DFT results

We ran r2SCAN on Mg2Ag2Sn in P4/mbm and found that its nearest-neighbour bond length d(Mg–Ag) is 2.79 Å and its nearest-neighbour bond length d(Ag–Sn) is 3.06 Å.
We ran r2SCAN on VIrO₅ in C2/c and found that its max. atomic-sphere spin moment m_s is 0.29 μB, its average spin splitting in the highest 1 eV of occupied states is 0.030 eV, its average spin splitting in the lowest 1 eV of unoccupied states is 0.016 eV and its max. current spin polarization P_max is 25 %.
When SnPd₄Ba₂As₃ in P4̄m2 is calculated with r2SCAN, the formation energy is -0.80 eV per atom.
We ran r2SCAN on NpCuSe₂ in P2₁/c and found that its computed min. direct gap is 0.66 eV and its computed band gap in the presence of spin-orbit coupling is 0.46 eV.
When C₆H₈O₆ in P2₁ is calculated with r²SCAN+rVV10, the elastic stiffness C11 is 29.2 GPa, the elastic stiffness C12 is 18.1 GPa, the elastic stiffness C13 is 15.1 GPa, the elastic stiffness C22 is 32.6 GPa, the elastic stiffness C23 is 17.6 GPa and the elastic stiffness C33 is 38.7 GPa.
When YInP₂O₈ in I4̄m2 is calculated with r²SCAN shifted to the HSE06 gap, the absorption threshold for vertical transitions at α = 1 μm⁻¹ is 5.99 eV, the computed onset energy in excess of the band gap E_g is 0.70 eV, the absorption threshold for vertical transitions at α = 10 μm⁻¹ is 6.68 eV, the α at 589 nm (direct transitions only) is 0.00 per μm and the ideal PCE at 0.5 μm absorber thickness (direct transitions only) is 0.0 %.
When Ag3TaF8 in C222 is calculated with r²SCAN+rVV10, the electron density-of-states effective mass is 0.84 mₑ, the effective density of states at the conduction band edge at 300 K is 1.9e+19 cm⁻³, the energy separation to the next conduction band is 1.54 eV, the hole eff. mass is 7.2 mₑ, the m_dh* is 12 mₑ and the hole effective density of states (Nv) at 300 K is 1.1e+21 cm⁻³.
We ran r2SCAN on OsScYO₆ in P3̄1c and found that its volume is 12.7 Å³/atom.
When FrHS₂O₆F₂ in C2/c is calculated with r2SCAN, the electron occupation of the 2p subshell per fluorine atom is 5.4 and the mean energy of the filled fluorine 2p states measured from the valence band edge is -4.62 eV.
When Fe₇WP₁₂O₄₈ in P1 is calculated with r²SCAN+U, the net magnetic moment μ is 0.15 Bohr magnetons per atom.
We ran r2SCAN on Ga₄Pt₂CaBa in Amm2 and found that its Re ε_r at 633 nm wavelength is -6.1 and its ε_2 at 633 nm is 16.
We ran r2SCAN on ZrV2B4 in Immm and found that its L* value is 77, its a* value is 0.00, its CIELAB b* (+ yellow, − blue) is 4 and its chroma C* is 4.